DFT results

Crystal; Symmetry; Case; Theory; Remark; Work function [eV]
(001)-oriented AlAg₆ surface; C2/m, no. 12; 6.3 Å thick layer; HSE; doubtful; 4.05
(101)-oriented Bi₂U surface; P4/nmm, no. 129; 7.9 Å thick layer; rVV10; "not the ground state; doubtful"; 4.64